YOS [Cmce], at 300 K; DFT (r2SCAN); 50% thermal conductivity accumulation frequency at 100 nm grain size: 115 1/cm; 90% thermal conductivity accumulation frequency at 100 nm grain size: 382 1/cm
KCu2NbSe4 [Ama2]; r2SCAN and r2SCAN+rVV10; highest infrared-active longitudinal optical mode frequency: 339 1/cm
cubic ordered CdTe0.875Se0.125 [F-43m], n-type conduction; HSE06+SOC; Seebeck coefficient (1e+18 cm⁻³ doping, 300 K): -211 uV/K; Seebeck coefficient (1e+19 cm⁻³ doping, 300 K): -71 uV/K
B1 yttrium monophosphide; r2SCAN+SOC (remark: The undoped crystal's own electrons and holes change the coefficient by 10 μV/K or more up to 10²⁰ per cm³ at 300 K, up to 10²⁰ at 600 K and up to 10²¹ at 900 K, and the second set's often at heavier doping and lower temperature too. Those values, of which some even have their sign reversed, hang on the overlap, and on giving electrons and holes the same relaxation time. r2SCAN can close a real gap. HSE06 gives these bands no gap); intrinsic charge-carrier density (ni, 300 K): 2.4e+20 cm⁻³; intrinsic charge-carrier density (ni, 600 K): 2.6e+20 cm⁻³; intrinsic charge-carrier density (ni, 900 K): 2.9e+20 cm⁻³
hexagonal ThNiIn [P-62m]; PBEsol+SOC; ħΩ_p: 2.7 eV; Fermi velocity vF (rms): 0.32 ×10⁶ m/s; spin-summed Fermi-level DOS: 0.58 per eV per atom; Eliashberg coupling constant λ: 0.41; transport electron-phonon coupling constant: 0.40; median phonon energy weighted by α_tr²F(ω)/ω: 10 meV
monoclinic ZrSnO4 [C2/c]; DFT (r2SCAN); F_vib(50 K): 70 meV/atom; F_vib(100 K): 68 meV/atom; F_vib(200 K): 61 meV/atom; F_vib(298 K): 46 meV/atom; F_vib(600 K): -35 meV/atom; F_vib(1000 K): -197 meV/atom
Sr4GaTaO8 [Cmmm], electrons; HSE06+SOC; maximum power factor per unit relaxation time (PF/τ) for Seebeck magnitudes ≥ 100 μV/K at 300 K: 6.1 ×10¹⁰ W/(m K² s)
orthorhombic strontium orthostannate [Cmce], n-type conduction; r2SCAN+SOC; max. power factor/τ (T = 300 K): 2.6 ×10¹⁰ W/(m K² s); max. power factor/τ (T = 600 K): 7.3 ×10¹⁰ W/(m K² s); max. power factor/τ (T = 900 K): 13 ×10¹⁰ W/(m K² s)
monoclinic GaAl2P3 [Cc], at 600 K; DFT (r2SCAN); grain-interior phonon thermal conductivity parallel to a at 100 nm grain size: 7.5 W/m-K; phonon thermal conductivity in the b direction inside one 100 nm grain: 6.6 W/m-K; phonon thermal conductivity in the c direction inside one 100 nm grain: 7.9 W/m-K
Ruddlesden–Popper Ba3Sn2O7; DFT (r2SCAN); rms atomic displacement of barium per Cartesian direction at 0 K: 0.035 Å; rms atomic displacement of tin per Cartesian direction at 0 K: 0.029 Å; rms atomic displacement of oxygen per Cartesian direction at 0 K: 0.061 Å
hexagonal Sr3SbBO3 [P63/mmc], free holes; r2SCAN+SOC; Seebeck coefficient (1e+18 cm⁻³ doping, 900 K): 807 uV/K; Seebeck coefficient (1e+19 cm⁻³ doping, 900 K): 609 uV/K; Seebeck coefficient (1e+20 cm⁻³ doping, 900 K): 412 uV/K; Seebeck coefficient (1e+21 cm⁻³ doping, 900 K): 222 uV/K
monoclinic lead metavanadate [C2/m]; hybrid DFT (HSE06); ion-clamped dielectric constant: 4.77; refraction index: 2.18; birefringence δ: 0.115; reflectivity below the band gap: 0.138; high-frequency polarizability α∞: 16.4 Å³ per formula unit
tetragonal MgBeSi2P4 [I-4], at 300 K; DFT (r2SCAN); percentage ratio of third-order to harmonic forces under classical thermal sampling: 15; 100 × τ_4ph⁻¹/τ_total⁻¹ for heat-carrying modes: 6; tunnelling contribution as a percentage of thermal conductivity: 0.00
monoclinic In2AlAsSe3 [Cm]; r2SCAN+SOC (remark: The undoped crystal's own electrons and holes change the coefficient by 10 μV/K or more up to 10¹⁸ per cm³ at 900 K, and the second set's often at heavier doping and lower temperature too. Those values hang on the gap, and on giving electrons and holes the same relaxation time. r2SCAN usually makes a gap too narrow. HSE06 gives these bands a gap of 1.36 eV); intrinsic S(600 K) along the σ_max axis: -268 uV/K; intrinsic S(900 K) along the σ_max axis: -172 uV/K; Seebeck coefficient S of the undoped material at 600 K along the axis of second-highest conductivity: -726 uV/K; Seebeck coefficient S of the undoped material at 900 K along the axis of second-highest conductivity: -515 uV/K; 600 K undoped thermopower along the axis of third-highest σ: -768 uV/K; 900 K undoped thermopower along the axis of third-highest σ: -524 uV/K
monoclinic BaCuAs2O7 [P21/c]; r2SCAN and HSE06; static εr: 7.7
tetragonal AgAuGa2Te4 [I-4], n-type conduction; HSE06+SOC; maximum power factor per unit relaxation time (PF/τ) for Seebeck magnitudes ≥ 100 μV/K at 600 K: 2.5 ×10¹⁰ W/(m K² s); maximum power factor per unit relaxation time (PF/τ) for Seebeck magnitudes ≥ 100 μV/K at 900 K: 6.1 ×10¹⁰ W/(m K² s)
orthorhombic Sr2MgP2 [Cmc21], at 300 K; r2SCAN+rVV10; 50% thermal conductivity accumulation frequency at 100 nm grain size: 61 1/cm; 90% thermal conductivity accumulation frequency at 100 nm grain size: 200 1/cm
monoclinic CoHC5O4 [C2/m]; DFT (r2SCAN); formation energy per atom: -0.70 eV/atom
tetragonal ordered Mg0.25Cd0.5Zn0.25Se [I-4]; r2SCAN+rVV10 and r2SCAN; maximum e33 over all directions: 0.23 C/m²; maximum longitudinal piezoelectric strain coefficient: 4.5 pC/N; largest shear piezoelectric modulus d: 7.9 pC/N; hydrostatic d coefficient magnitude: 0.0 pC/N; longitudinal g_max: 55.9 mV m/N; square of the maximum thickness-mode electromechanical coupling factor: 0.7 %
tetragonal Ag2MgSnSe4 [I-42m]; r2SCAN+rVV10; ω_max: 296 1/cm; highest zone-center longitudinal optical phonon frequency: 296 1/cm; phonon band center: 137 1/cm; first-moment Debye temperature: 262 K; widest gap in the phonon density of states: 32 1/cm; zero-point energy: 25.4 meV/atom
K(H3PO4)(H2PO4) [P21/c]; DFT (r2SCAN); F_vib(50 K): 151 meV/atom; F_vib(100 K): 149 meV/atom; F_vib(200 K): 141 meV/atom; F_vib(298 K): 127 meV/atom; F_vib(600 K): 61 meV/atom; F_vib(1000 K): -70 meV/atom
orthorhombic ordered CdTe0.75S0.25 [Pmn21]; r2SCAN+rVV10; F_vib(50 K): 20 meV/atom; F_vib(100 K): 12 meV/atom; F_vib(200 K): -18 meV/atom; F_vib(298 K): -59 meV/atom; F_vib(600 K): -229 meV/atom; F_vib(1000 K): -514 meV/atom
Mg2Rh [I4/mmm]; DFT (r2SCAN); r.m.s. amplitude of thermal vibration of Mg along the c-axis at T = 298 K: 0.101 Å; rms vibrational amplitude of magnesium in a direction perpendicular to c at 298 K: 0.091 Å; r.m.s. amplitude of thermal vibration of Rh along the c-axis at T = 298 K: 0.113 Å; rms vibrational amplitude of rhodium in a direction perpendicular to c at 298 K: 0.074 Å
triclinic ZnVF6 [P-1]; r2SCAN+U and HSE06; static εr: 8.3